First-principles data

The (100) facet of TiWCu in #129 (d_slab = 7.8 Å) was studied in DFT-r2SCAN, where its density of states within about 0.2 eV of the Fermi level equals 0.911 states/eV per atom.

The (100) facet of marcasite-type NiSe₂ (d_slab = 7.3 Å) was studied in DFT-PBEsol, where its density of states within about 0.2 eV of the Fermi level equals 0.764 states/eV per atom.